Simulation summary

We ran r²SCAN+U on LaMn7O12 (space group C2/m) and found that its maximum ρλ over the transport axes is 59.4 ×10⁻¹⁶ Ω m² and its transport spin polarization Pt is 100 %.

When Au5Cu (space group P4/mmm) is calculated with DFT (r2SCAN), the maximum ρλ over the transport axes is 9.32 ×10⁻¹⁶ Ω m².

When CaLaSi4 (space group I-4m2) is calculated with DFT (r2SCAN), the maximum ρλ over the transport axes is 36.8 ×10⁻¹⁶ Ω m².

We ran DFT (r2SCAN) on La2PdPt2 (space group Immm) and found that its maximum ρλ over the transport axes is 23.2 ×10⁻¹⁶ Ω m².

We ran DFT (r2SCAN) on Au2Ba2In (space group C2/c) and found that its maximum ρλ over the transport axes is 31.3 ×10⁻¹⁶ Ω m².

When Sr2Rh4PtB4 (space group Fmmm) is calculated with DFT (r2SCAN), the maximum ρλ over the transport axes is 95.0 ×10⁻¹⁶ Ω m².

We ran DFT (r2SCAN) on B4Rh5Sr2 (space group Fmmm) and found that its maximum ρλ over the transport axes is 21.0 ×10⁻¹⁶ Ω m².

When BiGaNSc4 (space group Cmcm) is calculated with DFT (r2SCAN), the maximum ρλ over the transport axes is 45.0 ×10⁻¹⁶ Ω m² and the transport spin polarization Pt is 19 %.

When MgPtAl2 (space group Cmcm) is calculated with DFT (r2SCAN), the maximum ρλ over the transport axes is 21.0 ×10⁻¹⁶ Ω m².

When As4AuSn5 (space group I4/mmm) is calculated with DFT (r2SCAN), the maximum ρλ over the transport axes is 20.5 ×10⁻¹⁶ Ω m².

When Ge2IrSc6 (space group P-62m) is calculated with DFT (r2SCAN), the maximum ρλ over the transport axes is 47.6 ×10⁻¹⁶ Ω m² and the transport spin polarization Pt is 28 %.

When AuZn8 (space group I4/mmm) is calculated with DFT (r2SCAN), the maximum ρλ over the transport axes is 8.77 ×10⁻¹⁶ Ω m².

We ran DFT (r2SCAN) on B2Ir5Mg2Mo (space group P4/mbm) and found that its maximum ρλ over the transport axes is 39.6 ×10⁻¹⁶ Ω m².

When SrIrGa4 (space group Pmma) is calculated with DFT (r2SCAN), the maximum ρλ over the transport axes is 31.5 ×10⁻¹⁶ Ω m².

We ran DFT (r2SCAN) on Au13Cu2 (space group P-1) and found that its maximum ρλ over the transport axes is 13.3 ×10⁻¹⁶ Ω m².

We ran DFT (r2SCAN) on Ti2PdIn (space group P4/mmm) and found that its maximum ρλ over the transport axes is 36.4 ×10⁻¹⁶ Ω m².